Q: What does MVS give for trigonal HfMo2S8 (P-3m1)?
A: The me* is 0.73 m_0.

Task: estimate the DFT (LDA) result for hexagonal PF3 (P63) (under 2 GPa) (remark: doubtful).
Answer: me* 1.85 m_0

Task: estimate the DFT-r2SCAN result for orthorhombic BeMg2SSe2 (Imm2) (remark: doubtful).
Answer: me* 0.44 m_0

Q: What does DFT-HSE06 give for rhombohedral Ga4Al3As7 (R3) (under 4 GPa)?
A: The me* is 0.33 m_0.

Task: estimate the DFT-r2SCAN result for monoclinic In2Ga3P4As (Cm) (under 4 GPa) (remark: doubtful).
Answer: me* 0.21 m_0

Task: estimate the SCAN result for CsVCl6 (F-43m).
Answer: me* 2.71 m_0

Q: What does DFT-PBEsol give for monoclinic BaSnTi2O6 (Cm) (remark: doubtful: it relaxed to a cell whose proportions differ from the given one's by over 8%)?
A: The me* is 0.84 m_0.

Q: What does DFT-PBEsol give for cubic Sr6N2BiSb (Fm-3m) (remark: doubtful: the gap is so narrow that the bands may be inverted)?
A: The me* is 0.15 m_0.

Task: estimate the TASK result for NaBaZnBi (F-43m).
Answer: me* 0.21 m_0

Task: estimate the DFT-HSE06 result for trigonal RaAs2O6 (P-31m) (+0.8% strain applied along the [1-100] axis).
Answer: me* 0.40 m_0

Q: What does DFT (LDA) give for triclinic C18H12Br4 (P-1)?
A: The me* is 0.63 m_0.

Task: estimate the DFT-PBEsol result for tetragonal NaAgZn2F6 (P4/mmm).
Answer: me* 0.49 m_0

Q: What does DFT-r2SCAN give for tetragonal Pb2Hg2ZnSe5 (I-4m2) (remark: doubtful)?
A: The me* is 0.33 m_0.

Q: What does rVV10 give for triclinic C13H6S12 (P-1)?
A: The me* is 2.15 m_0.

Task: estimate the TASK result for orthorhombic CIP (Pmmn).
Answer: me* 1.05 m_0

Task: estimate the r2SCAN+rVV10 result for hexagonal SrNiO3 (P63/mmc) (at 6 GPa).
Answer: me* 1.24 m_0

Task: estimate the DFT-PBEsol result for orthorhombic Y3TaO7 (Cmcm) (under biaxial strain of -1% in the (010) plane).
Answer: me* 1.19 m_0

Task: estimate the DFT-PBEsol result for tetragonal Ag3InAl2Se6 (I-4) (under 4 GPa).
Answer: me* 0.10 m_0

Q: What does rVV10 give for VS2H (R3m) (+3% uniaxial strain along [1-100], other dimensions held) (remark: doubtful)?
A: The me* is 1.76 m_0.

Q: What does DFT-HSE06 give for CsRbCa2As2 (P4mm)?
A: The me* is 0.23 m_0.

Q: What does DFT-r2SCAN give for orthorhombic YIn3AlN5 (Imm2)?
A: The me* is 0.13 m_0.

Q: What does DFT-HSE06 give for monoclinic Ba2SiO4 (P21/m) (under biaxial strain of -1.2% in the (100) plane)?
A: The me* is 0.45 m_0.

Task: estimate the rVV10 result for monoclinic C6H9N3S2 (P21) (remark: doubtful).
Answer: me* 1.81 m_0

Q: What does mBJ give for tetragonal K2HgSiTe4 (I-42m) (+1.5% strain applied along the [001] axis)?
A: The me* is 0.43 m_0.

Q: What does DFT-PBEsol give for monoclinic Pb2Ti4O9F2 (C2/m) (under biaxial strain of +1% in the (010) plane)?
A: The me* is 1.61 m_0.

Q: What does optB88-vdW give for CsK3S2 (P-4m2) (on the lattice of CsRb3S2)?
A: The me* is 0.35 m_0.

Task: estimate the DFT-PBEsol result for rhombohedral La2PbSnO6 (R3).
Answer: me* 1.58 m_0

Q: What does r2SCAN+D3(BJ) give for monoclinic GeH3F (P21/c)?
A: The me* is 0.59 m_0.

Q: What does DFT-PBEsol give for orthorhombic Mg2GeO4 (Imma)?
A: The me* is 0.35 m_0.

Q: What does DFT (LDA) give for hexagonal Ge3SiC4 (P-6m2) (+2% strain applied along the [11-20] axis)?
A: The me* is 0.34 m_0.

Task: estimate the r2SCAN+D3(BJ) result for C4H10N4S2 (P-1) (at 4 GPa) (remark: doubtful).
Answer: me* 2.12 m_0

Task: estimate the DFT (LDA) result for ecandrewsite (ZnTiO3) (+1% axial strain along [0001] at fixed cross-section).
Answer: me* 2.91 m_0